[HSE06] Si vacancy near the nitrided SiO2/4H-SiC interfaces on both polar faces, 3.8 Å into the 4H-SiC from interface 2, the C face, (000-1), of 4H-SiC against nitrided SiO2, at a site bonded to 4 C (remark: one site in one model): M_tot (spin) for charge state -4 = 0.00 μB, shortest C···C separation across the vacancy, charge state -4 = 3.29 Å
[HSE06] O vacancy with added H near the interface of monoclinic HfO2(001) on amorphous SiO2, d = 0.2 Å from interface 1 into m-HfO2 (remark: one site in one model; the passivant doesn't stay bonded at the defect; its depth differs with its charge): M_tot (spin) for charge state +3 = 0.00 μB, shortest bond distance from the H atom, to a neighbouring O, charge state +3 = 0.965 Å, net atomic charge on the H atom from IAO population analysis, charge state +3 = 0.44 e